Computed values

Formula & Symmetry & Method & Remark & E$_{form}$ [eV/atom] \\
\hline
Cr2Ru & Fd-3m & N12 & - & 0.03 \\
hexagonal Mg$_{3}$Sr$_{3}$As$_{4}$P$_{2}$ & P$\bar{6}$2m & MACE-MPA-0 (machine-learned potential) & - & -0.76 \\
rhombohedral Cs$_{2}$Rb$_{2}$BeP$_{2}$ & R$\bar{3}$m & r2SCAN+D4 & - & -0.48 \\
monoclinic CsRbGa$_{2}$S$_{4}$ & C2 & r2SCAN+SOC & - & -1.25 \\
In3GaAl2P6 & Pmm2 & PBEsol & - & -0.34 \\
hexagonal MoSi$_{2}$C$_{3}$ & P6$_{3}$mc & MS-PBEl & - & 0.14 \\
cubic LaPtSb & F$\bar{4}$3m & r2SCAN & - & -1.31 \\
HfSn5Se12 & C2 & AM05 & doubtful: it includes the strain energy of another functional's geometry & -0.43 \\
Fe2SnPb & Imm2 & r2SCAN & - & 0.20 \\
monoclinic YGa$_{2}$AlN$_{4}$ & Pm & SevenNet-l3i5 (machine-learned potential) & - & -0.89 \\
CaAg2Se2 & I4/mmm & MS0 & - & -0.76 \\
Li2SrCaBi2 & P-3m1 & LDA & doubtful: it includes the strain energy of another functional's geometry & -0.89 \\
SrCu2Te2 & P-3m1 & SevenNet-l3i5 (machine-learned potential) & - & -0.67 \\
tetragonal Hg$_{5}$S$_{2}$Se$_{2}$Te & I$\bar{4}$m2 & PBEsol & - & -0.18 \\
Hg6Se4TeS & Cm & PBEsol+D3(BJ) & doubtful: it includes the strain energy of another functional's geometry & -0.15 \\
monoclinic InGa$_{2}$BAsP$_{3}$ & Cm & LDA & doubtful: it includes the strain energy of another functional's geometry & -0.11 \\
KTlPbI4 & Cm & PET-OMat-S (machine-learned potential) & - & -1.01 \\
tetragonal Li$_{5}$Cu$_{3}$ & P4/mmm & PET-OMAD-S (machine-learned potential) & - & 0.03 \\
orthorhombic ordered Hf$_{0.75}$Ti$_{0.25}$N & Cmmm & MACE-MPA-0 (machine-learned potential) & - & -1.80 \\
orthorhombic Mg$_{3}$Hf$_{3}$Cu$_{3}$ZnIn$_{2}$ & Imm2 & r2SCAN & - & -0.09 \\
La3Y3Al2C2 & Fmmm & r2SCAN & - & -0.41 \\
Cs2PbCl4Br2 & I4/mmm & r2SCAN & - & -1.56 \\
tetragonal WSiO$_{4}$ & I4$_{1}$md & PBEsol & - & -2.18 \\
tetragonal CaMgS$_{2}$ & P4/mmm & PBEsol & - & -1.80 \\